First-principles data

Within PET-MAD-S 1.6 (machine-learned potential), C15 yttrium dialuminide (-1% biaxial strain in the (001) plane) is found to have an energy relative to the unstrained cell of 2.334 meV/atom and a mean in-plane stress, positive in tension of -1.850 GPa.